Within vdW-DF-C09, monoclinic Pt$_{3}$TeSe$_{4}$S in Cm, no. 8 (remark: doubtful: it includes the strain energy of another functional's geometry) is found to have a mixing enthalpy with respect to Cm Pt$_{3}$TeS$_{5}$ and Cm Pt$_{3}$TeSe$_{5}$ of 5.809 meV/atom.